Simulation summary

With RPBE//r2SCAN+rVV10, we obtain for the removal of one surface atom as TaF5(g) on initially bare cubic TaN(100), after adsorbing 20.8 F per nm² (0.77 nm² cell) (remark: not checked against measurements; a rebuilt layer, which a real surface needn't reach; an upper bound; r2SCAN+rVV10's magnetism here may be an artefact; the slab may be too thin; the starting surface has a lower form) an energy required for removal at the least strongly held site found, any ligands being taken from the surface of 1.42 eV.
With r2SCAN molecular dynamics, we obtain for one impact of a neutral 50 eV Ar atom on Si(100)-(2×1), with one Br on each dimer atom (incident along the normal, aimed at a point 0.1 Å from the highest Si atom, on a line that passes 0.77 Å from Br 2.1 Å above the top and 0.10 Å from Si at the top, slab at 0 K, depths below the host's highest atom, negative above it) (remark: one trajectory, not a mean) a kinetic energy of the target slab 190.8 fs into the simulation of 13.93 eV and a kinetic energy of the target slab 524.9 fs into the simulation of 7.50 eV.